First-principles data

* SiO2 film on the Si(111) substrate, Si atom (bonded to 1 H at 1.52 Å, 1 O at 1.69 Å and 3 Si at 2.36 to 2.49 Å; bonded to the added H; 0.4 Å into the Si from the interface) at interstitial H (charge -1; 0.6 Å into the amorphous SiO2 from the interface) in a stack: HSE06 ΔSCF (remark: atoms' shifts narrowly missed their lab check; one small model of the interface; a lower structure may be missing; the frozen core made Si's shifts 12% too large in test molecules) defect-induced shift in the Si 2p binding energy of the same atom -0.88 eV
* (Ca, Hf)-codoped GaN in the rocksalt structure (4.17% and 4.17% of cation sites, respectively), fully relaxed, single Ga44Ca2Hf2N48 SQS: r²SCAN+rVV10 effective CN of Ga 5.9, mean bond length around Ga 2.113 Å, effective CN of Hf 6.0, mean bond length around Hf 2.177 Å, effective CN of Ca 6.0, mean bond length around Ca 2.301 Å
* an interstitial N2 molecule in amorphous In-Ga-Zn oxide (In:Ga:Zn = 3:2:1), at a site beside a void where it rests at charge 0 as an N2 molecule, with N bonded to no metal, and N bonded to no metal, Fermi level at the conduction band minimum, against N2 gas: HSE06 hybrid DFT (remark: a learned potential made the glass; not checked against measurements; without dispersion; one site in one model) E^f (q = 0) 1.82 eV
* individual Cu adatom on W(110) at +1.5% (tensile) in-plane biaxial strain: transition-state theory on r²SCAN+rVV10 (remark: not checked against measurements) rate constant k_hop(25 °C) per path, easiest direction 1.6e+06 s⁻¹, rate constant k_hop(100 °C) per path, easiest direction 2.3e+07 s⁻¹, rate constant k_hop(250 °C) per path, easiest direction 4.6e+08 s⁻¹, rate constant k_hop(400 °C) per path, easiest direction 2.4e+09 s⁻¹
* CH3CH(CH3)OH adsorbed on the N/Ti-terminated TiN(100) surface: optB88-vdW//rev-vdW-DF2 (remark: the same calculation in rev-vdW-DF2 missed its lab check on binding energies) harmonic-oscillator adsorption free energy at 10 Pa, 200 °C 0.34 eV, harmonic-oscillator adsorption free energy at 10 Pa, 300 °C 0.59 eV, harmonic-oscillator adsorption free energy at 10 Pa, 400 °C 0.84 eV
* gas-phase dissociative ionization e⁻ + WMe6 → WMe5⁺ + CH3 + 2 e⁻: ωB97M-V//ωB97X-D3(BJ) (remark: not checked against measurements) 0 K thermochemical limit for the reaction 8.10 eV
* amorphous In-Ga-Zn oxide (In:Ga:Zn = 3:1:1), Zn atom (bonded to 4 O; 3.85 Å from the defect) at interstitial H (charge -1; as H on metal; nearest metals In at 1.9 Å, In at 1.9 Å, Ga at 2.7 Å, Zn at 3.0 Å and Zn at 3.0 Å): HSE06 on r²SCAN geometries (remark: such values missed their lab check; a learned potential made the glass; usually not the lowest form at this charge; includes a lasting rearrangement of the glass; the sign means little, as η is near 1) ⁶⁷Zn NQCC (C_Q) 26.4 MHz
* reduced-density amorphous InGaZnO4 (ρ = 4.75 g cm⁻³), Zn atom (bonded to 4 O at 1.91 to 2.13 Å), defect-free quenched configuration #2: r2SCAN meta-GGA (remark: such values missed their lab check; a learned potential made the glass) ⁶⁷Zn NQCC (C_Q) 23.2 MHz, electric field gradient asymmetry parameter 0.85
* layered hexagonal (held flat) ZnO, stress-free: HSE06 on r²SCAN+rVV10 geometries (remark: not checked against measurements) energy relative to the wurtzite phase 131.2 meV per formula unit
* RhAl (Pm-3m, No. 221), O bound to the Al vacancy, O coordinated by 4 Al and 1 Rh, one Rh displaced from its lattice site onto the Al sublattice: r2SCAN meta-GGA (remark: not checked against measurements) E_b of interstitial O to the vacancy (no ZPE, E_b > 0 for attraction) 0.18 eV, ZPE-corrected binding energy of interstitial oxygen to the vacancy (positive for attraction) 0.19 eV
* CH3CCHCCH3 on Al-terminated θ-CuAl2(001) with 10.9 preadsorbed O atoms per nm², A = 1.46 nm²: optB88-vdW//rev-vdW-DF2 (remark: the same calculation in rev-vdW-DF2 missed its lab check on clean surfaces; the surface itself rearranges; the layer has a lower arrangement that the search missed; may include a further rebuilding of the surface) energy of formation from CH4(g) and H2(g) 4.67 eV, E_ads − E_ads(clean surface), positive if weaker 0.60 eV
* wurtzite AlN with 16.7% Mg and 16.7% Zr on the cation sublattice, (0001) film, 0% biaxial strain, one Al32Mg8Zr8N48 SQS: r2SCAN meta-GGA (remark: not checked against measurements) a-axis lattice parameter 3.247 Å, lattice constant c 5.051 Å
* a free-standing (001) film of 8 cation layers cut from polar orthorhombic (Pca21) Hf0.5Zr0.5O2, polar axis c, Hf and Zr in alternate planes, with 1 × (OH⁻ added on the positive face and H⁺ added on the negative face) per 26 Å² cell: r²SCAN on r²SCAN+rVV10 geometries (remark: not checked against measurements; sensitive to the arrangement of H) difference in vacuum energy level, positively poled face minus negatively poled face 0.27 eV
* the reactant complex of the gas-phase protolysis SiH2Cl2 + N2H4 → SiH2ClNHNH2 + HCl, singlet: PW6B95-D3(BJ)//ωB97X-D3(BJ) (remark: not checked against measurements) relative enthalpy at 298 K (vs. separated reactants) -24.5 kJ/mol
* bond scission in a free Mo(CO)(NO) molecule to form Mo(CO) and NO: ωB97M-V//ωB97X-D3(BJ) (remark: not checked against measurements; unsure, as CCSD(T) disagrees; a ground state's spin is unsure) bond dissociation energy at 0 K 2.56 eV
* interstitial In in amorphous Si4O5N2, charge state q = +3, electron chemical potential at midgap, average over the cells' most stable sites: r2SCAN meta-GGA (remark: not checked against measurements; a learned potential made the glass) formation energy with μ_In = E(bulk In) 5.92 eV, solution energy relative to a free In atom 3.52 eV